Calculated properties

Task: estimate the rev-vdW-DF2//r2SCAN+rVV10 result for the reaction TiCl4 → TiCl3* + Cl* at a full inhibitor layer of butanethiol (bound by BuSH → C4H9S* + ½ H2; 5.7 per nm²), less one molecule per cell, on bare ruthenium(0001) (1.57 nm² of surface per supercell) (remark: not checked against measurements; the inhibitors move aside, over an unknown barrier).
Answer: energy change of reaction from isolated reactants to adsorbed products -0.69 eV